A zirconium dopant on a lanthanum site (Zr_La) in hexagonal La2O3 (charge 0, spin 1/2, about Cs symmetry, nucleus: La with 7 O at 2.37 to 2.95 Å, 3.57 Å from the atom with the most spin, mean of 2 alike) was studied in HSE06 (remark: hardly checked against measurements for such a metal; this charge is never the stable one; the isotropic part lacks core polarization), where its isotropic hyperfine constant a_iso of ¹³⁹La equals -9.47 MHz and its axial component T of the ¹³⁹La A-tensor (A∥ = a_iso + 2T) equals 4.63 MHz.